Simulation summary

Q: What does transition-state theory on optB88-vdW//r²SCAN+rVV10 give for the reaction C8H11O2Si* + H2O → C8H12O3Si + H* at a full inhibitor layer of trimethoxy(phenyl)silane (bound by SiPh(OMe)3 + H* → SiC8H11O2* + CH4O; 2.1 per nm²) on non-crystalline SiO2 with 4.1 surface OH groups per square nanometer (1.45 nm² periodic slab, gas held at 10 Pa) (remark: r2SCAN+rVV10 missed its lab check on layers' densities and losses; one patch of a glass that a learned potential made; the slab has a lower form)?
A: The Arrhenius activation energy for desorption of the gaseous product at 250 °C is 1.13 eV and the log10 k_des (k_des in s⁻¹) for the gaseous product at 250 °C is 8.1.

Q: What does transition-state theory on HSE06-D3(BJ)//r²SCAN+rVV10 give for the reaction O-H* + Si(nPr)Cl3 → O-Si(nPr)Cl2* + HCl (Si(nPr)Cl3 = trichloro(propyl)silane) on amorphous HfO2 with 6.7 OH per nm² (1.19 nm² cell, gas at 10 Pa) (remark: not checked against measurements; one patch of a glass that a learned potential made; other bonds change too)?
A: The Arrhenius activation energy for desorption of the gaseous product at 250 °C is 0.25 eV and the log10 k_des (k_des in s⁻¹) for the gaseous product at 250 °C is 12.6.

Q: What does transition-state theory on r²SCAN+rVV10 give for the reaction N-H* + Y(MeCp)3 → N-Y(MeCp)2* + MeCpH (Y(MeCp)3 = tris(methylcyclopentadienyl)yttrium) on a-Si3N4 surface bearing 4.3 NH2 groups and 4.3 NH groups per nm² (1.16 nm² periodic slab, gas held at 10 Pa) (remark: not checked against measurements; its edge-sharing tetrahedra may be unusually reactive; one patch of a glass that a learned potential made; the reference surface relaxed to a lower form; the slab has a lower form)?
A: The Arrhenius activation energy for desorption of the gaseous product at 250 °C is 0.76 eV, the lg(A/s⁻¹), desorption of the gaseous product, T = 250 °C is 17.2 and the log10 k_des (k_des in s⁻¹) for the gaseous product at 250 °C is 9.9.